crystal  space group  system  functional  cell volume per atom [Å³ per atom]
Ba2MgS2Br2  I4/mmm, #139  +3.6% biaxial strain in the (001) plane  WC  30.2
Cu2Ga2SSe3  P1, #1  -  r2SCAN  21.0